Simulation summary

* SrPdGaSn (R3m, No. 160): r2SCAN EFG V_zz (Sr) -2.88 ×10²¹ V/m², EFG asymmetry parameter η at the Sr site 0.00, Sr NQCC (absolute value) 21.2 MHz, highest Sr NQR frequency 3.54 MHz, EFG V_zz (Pd) 4.14 ×10²¹ V/m², EFG asymmetry parameter η at the Pd site 0.00
* Y2Ni3Ge4 (Cmce, No. 64): r2SCAN EFG V_zz (Y) -4.11 ×10²¹ V/m², EFG asymmetry parameter η at the Y site 0.71